According to r²SCAN+D4, AlSeCl7 (R3m, rhombohedral) has a theoretical density of 2.13 g cm⁻³ and a ΔE vs. competing phases of 19 meV/atom.
According to r²SCAN+rVV10, TlKO2 (R-3m, rhombohedral) has a theoretical density of 7.39 g cm⁻³, a ΔE vs. competing phases of -149 meV/atom and a cohesive energy E_c of 3.49 eV per atom.
According to r2SCAN, rubidium iodate (RbIO3) (R3m, rhombohedral) has a theoretical density of 4.62 g cm⁻³, a ΔE vs. competing phases of -115 meV/atom and a cohesive energy E_c of 3.11 eV per atom. When it is measured, the density is 4.471 g/cm³ (305 K).
At the r²SCAN+rVV10 level, Na4Si5O12 (Ima2, orthorhombic) shows a theoretical density of 2.51 g cm⁻³, a ΔE vs. competing phases of 24 meV/atom and a cohesive energy E_c of 5.77 eV per atom.
According to r2SCAN, potassium aluminum tetrafluoride (KAlF4) (Cm, monoclinic) has a theoretical density of 2.86 g cm⁻³, a ΔE vs. competing phases of 18 meV/atom and a cohesive energy E_c of 4.96 eV per atom.
According to r²SCAN+D4, SbI3Cl8 (P-1) has a theoretical density of 3.39 g cm⁻³ and a ΔE vs. competing phases of -14 meV/atom.
At the r2SCAN level, ZrCs2AsF3 (P3m1, trigonal) shows a theoretical density of 4.16 g cm⁻³, a ΔE vs. competing phases of 188 meV/atom and a cohesive energy E_c of 4.32 eV per atom.
At the r²SCAN+rVV10 level, CoSrB (P4/nmm, tetragonal) shows a theoretical density of 4.55 g cm⁻³, a ΔE vs. competing phases of 14 meV/atom, a cohesive energy E_c of 4.63 eV per atom and a DOS at the Fermi level of 0.22 per eV per atom.
At the r²SCAN+rVV10 level, TlNaBr4 (I-42m, tetragonal) shows a theoretical density of 4.33 g cm⁻³, a ΔE vs. competing phases of 54 meV/atom and a cohesive energy E_c of 2.50 eV per atom.
At the r²SCAN+U level, MnLiIO6 (R3, rhombohedral) shows a theoretical density of 5.22 g cm⁻³ and a ΔE vs. competing phases of 114 meV/atom.
According to r2SCAN, HgMg4O5 (P3m1, trigonal) has a theoretical density of 5.86 g cm⁻³, a ΔE vs. competing phases of 24 meV/atom and a cohesive energy E_c of 4.59 eV per atom.
According to r2SCAN, CrHfB4 (Cmmm, orthorhombic) has a theoretical density of 8.54 g cm⁻³, a ΔE vs. competing phases of 22 meV/atom, a cohesive energy E_c of 6.46 eV per atom and a DOS at the Fermi level of 0.24 per eV per atom.
At the r²SCAN+rVV10 level, orthorhombic antimony(III) sulfide (spin-paired calculation) shows a theoretical density of 4.56 g cm⁻³ and a cohesive energy E_c of 3.28 eV per atom. When Sb2S3 (Pnma) is measured, the density is 4610 kg/m³ and the cohesive energy is 3.12 eV per atom (heats of formation).
According to r2SCAN, Ba3Ag2Ge2Te (R-3m) has a theoretical density of 5.80 g cm⁻³, a ΔE vs. competing phases of 74 meV/atom, a cohesive energy E_c of 3.57 eV per atom and a DOS at the Fermi level of 0.67 per eV per atom.
At the r2SCAN level, BaHf(BO3)2 (R-3) shows a theoretical density of 5.53 g cm⁻³, a ΔE vs. competing phases of -38 meV/atom and a cohesive energy E_c of 6.99 eV per atom.
According to r²SCAN+rVV10, Tl2La2I (P63/mmc, hexagonal) has a theoretical density of 8.28 g cm⁻³ and a cohesive energy E_c of 3.73 eV per atom.
According to PBEsol, lithium calcium germanate (Li2CaGeO4) (I-42m, tetragonal) has a theoretical density of 3.68 g cm⁻³.
At the r²SCAN+D4 level, NbCO4 (Cmm2, orthorhombic) shows a theoretical density of 3.05 g cm⁻³ and a ΔE vs. competing phases of 77 meV/atom.
At the r²SCAN+rVV10 level, PdScP (F-43m, cubic) shows a theoretical density of 5.74 g cm⁻³, a ΔE vs. competing phases of 221 meV/atom and a cohesive energy E_c of 5.20 eV per atom.
At the r2SCAN level, Cu2LaLiP2 (P-3m1, trigonal) shows a theoretical density of 5.73 g cm⁻³, a ΔE vs. competing phases of -53 meV/atom, a cohesive energy E_c of 4.26 eV per atom and a DOS at the Fermi level of 0.05 per eV per atom.
At the r2SCAN level, Sc3N2S (P63/mmc, hexagonal) shows a theoretical density of 4.05 g cm⁻³, a ΔE vs. competing phases of 21 meV/atom, a cohesive energy E_c of 6.24 eV per atom and a DOS at the Fermi level of 0.21 per eV per atom.
At the r²SCAN+rVV10 level, La3Sb2Te (Immm, orthorhombic) shows a theoretical density of 6.33 g cm⁻³, a ΔE vs. competing phases of -3 meV/atom, a cohesive energy E_c of 5.14 eV per atom and a DOS at the Fermi level of 0.35 per eV per atom.
According to r2SCAN, Ir4FeMn (P4/mmm, tetragonal) has a theoretical density of 17.83 g cm⁻³, a ΔE vs. competing phases of 58 meV/atom, a cohesive energy E_c of 6.24 eV per atom and a DOS at the Fermi level of 0.71 per eV per atom.
At the PBEsol level, Tl2SrNa (Fm-3m, cubic) shows a theoretical density of 7.35 g cm⁻³ and a DOS at the Fermi level of 0.54 per eV per atom.
At the r2SCAN level, Hf3Ag4S8 (P4332, cubic) shows a theoretical density of 6.36 g cm⁻³ and a ΔE vs. competing phases of 38 meV/atom.
At the r²SCAN+rVV10 level, SnLaI5 (Cmcm, orthorhombic) shows a theoretical density of 4.84 g cm⁻³, a ΔE vs. competing phases of 91 meV/atom and a cohesive energy E_c of 3.28 eV per atom.
According to r2SCAN, B2 IrSc has a theoretical density of 11.88 g cm⁻³, a cohesive energy E_c of 6.70 eV per atom and a DOS at the Fermi level of 0.186 per eV per atom.
According to r2SCAN, PtPdMg (Cmmm, orthorhombic) has a theoretical density of 11.76 g cm⁻³, a ΔE vs. competing phases of 8 meV/atom, a cohesive energy E_c of 4.48 eV per atom and a DOS at the Fermi level of 0.44 per eV per atom.
According to r²SCAN+rVV10, BiTlCs2F6 (I4/m, tetragonal) has a theoretical density of 5.88 g cm⁻³.
At the r²SCAN+rVV10 level, Ga3I2Br (Cm, monoclinic) shows a theoretical density of 4.48 g cm⁻³, a ΔE vs. competing phases of 1 meV/atom and a cohesive energy E_c of 2.71 eV per atom.
At the vdW-DF3-opt2 level, IrTlO3 (R-3, rhombohedral) shows a theoretical density of 9.29 g cm⁻³, a ΔE vs. competing phases of 105 meV/atom and a DOS at the Fermi level of 0.52 per eV per atom.
According to rev-vdW-DF2, SrIrN (P4/mmm) has a theoretical density of 8.65 g cm⁻³, a ΔE vs. competing phases of -110 meV/atom and a DOS at the Fermi level of 0.27 per eV per atom.